Q: What does HSE06 hybrid DFT give for the (100) facet of Fe5Ga in C2/m (10.3 Å thick film)?
A: The electron work function is 3.8 eV.

Task: estimate the r2SCAN+SOC result for the (11-20) facet of Ti2CAs in R-3m (4.8 Å thick film).
Answer: electron work function 4.4 eV